crystal  space group  method  result
orthorhombic Nb2MnPt3  Cmmm  r²SCAN  DOS(EF) 0.58 per eV per atom
hexagonal CaIr2Ga9  P6/mmm  r²SCAN  ħω_p (intraband, unscreened) 3.14 eV; minimum unscreened plasma energy over polarizations 2.98 eV; lowest plasmon excitation energy 14.80 eV; interband transition threshold 0.31 eV; percentage of solar radiation absorbed by an opaque slab 45 %; luminous transmittance T_lum for a 10 nm thin film 12 %
monoclinic Li4ZnNpO6  C2  r²SCAN  magnetic moment at the Np site 1.00 Bohr magnetons
orthorhombic LiBiInO4  Imma  r²SCAN  mean atomic volume 14.3 Å^3/atom
trigonal Cu2FeCrO4  P-3m1  r2SCAN+U  EFG Vzz (Cu) -8.13 ×10²¹ V/m²; quadrupole asymmetry parameter for copper 0.00; Cu quadrupolar coupling constant CQ (absolute value) 43.3 MHz; frequency of the uppermost Cu NQR line 21.6 MHz; EFG Vzz (Fe) 2.61 ×10²¹ V/m²; quadrupole asymmetry parameter for iron 0.00
cubic MnFeCoAl  F-43m  r²SCAN  ε″ (interband, 3 eV) 19; ε″ (interband, 5 eV) 6.9
Cu4GeP10  R3m  r²SCAN  mean atomic volume 18.0 Å^3/atom
monoclinic Ca6ZnGa3  P2_1/m  r²SCAN  Zn 3d orbital occupancy per atom 10; normalized first moment of the occupied Zn 3d projected density of states about EF -7.23 eV; Ga 4s orbital occupancy per atom 1.6; normalized first moment of the occupied Ga 4s projected density of states about EF -5.81 eV; Ga 4p orbital occupancy per atom 3.1; normalized first moment of the occupied Ga 4p projected density of states about EF -1.41 eV
tetragonal Ti2Cd  I4/mmm  r²SCAN  bulk modulus 99 GPa
monoclinic Mg2Ni2Sn  C2/c  r²SCAN  mean atomic volume 16.6 Å^3/atom
orthorhombic La3PdGe2  Pnma  r²SCAN  minimum palladium–germanium bond distance d_min 2.70 Å; minimum lanthanum–palladium bond distance d_min 3.04 Å
tetragonal SrMg2Ni2  I4/mmm  r²SCAN  ε″ (interband, 3 eV) 9.1; ε″ (interband, 5 eV) 2.0
tetragonal Cu2SnGeAs4  I-4  r²SCAN  DOS(EF) 0.53 per eV per atom
trigonal TlCaCrCl6  P-31c  r2SCAN+U+rVV10  electron band mass 4.90 m₀
monoclinic C13H24N2O  P2/c  r2SCAN+rVV10  EFG Vzz (O) 11.8 ×10²¹ V/m²; quadrupole asymmetry parameter for oxygen 0.99; O quadrupolar coupling constant CQ (absolute value) 7.29 MHz; frequency of the uppermost O NQR line 1.93 MHz; EFG Vzz (N) -9.36 ×10²¹ V/m²; quadrupole asymmetry parameter for nitrogen 0.24
orthorhombic La5Al2Te2  Cmce  r2SCAN+rVV10  ħω_p 1.59 eV; Fermi velocity vF (rms) 2.15 ×10⁵ m/s; resistivity–mean free path product (ρλ) 45.1 ×10⁻¹⁶ Ω m²; lowest free-carrier plasma energy 1.37 eV; plasma frequency along the direction where it is highest 1.77 eV; resistivity–mean free path product along the best axis 38.6 ×10⁻¹⁶ Ω m²